Computed values

crystal	symmetry	system	method	remark	cell volume per atom [Å3/atom]
WTiN2	Pmm2	-	DFT-LDA	-	9.5
NbTa2PO2	Pm	-	SevenNet-l3i5 (machine-learned potential)	doubtful: it relaxed to a cell whose proportions differ from the given one's by over 8%	13.2
Ga2ScYO6	P-3m1	+1.5% biaxial strain in the (10-10) plane	CHGNet 0.3.0 (machine-learned potential)	-	12.2
RuAl3Sc4	Im-3m	-	optB86b-vdW	-	18.2
ZrHfSr2O6	P4/m	-	GGA-PBE	-	14.1
Ge3P4	P63/m	-	r²SCAN	-	23.6
GaTa3	Pm-3n	-	MS2	-	16.9
MoW3Se4Te4	Pmm2	+1.5% biaxial strain in the (010) plane	PET-OMat-S+D3(BJ) (machine-learned potential)	-	23.0
V2NbTiN4	P3m1	-1.5% biaxial strain in the (0001) plane	PET-OMat-S (machine-learned potential)	-	11.0
AlGa3In2P6	Cm	-3% uniaxial strain along [010]	GFN1-xTB (tight binding)	-	22.9
Ta6CN2	P312	-	GGA-PBEsol	-	13.3
Ga6As	R-3m	-	PET-OMAD-S (machine-learned potential)	-	23.3
Co3Mg2O5	Imm2	-	GGA-PBEsol	-	11.3
Sn2SiO2	I-4m2	-	PBE+D3(BJ)	-	18.7
SnTiTe4	P-3m1	-	rev-vdW-DF2	-	29.5
CdBaAs2O7	P-1	+3% biaxial strain in the (001) plane	GGA-PBEsol	-	15.1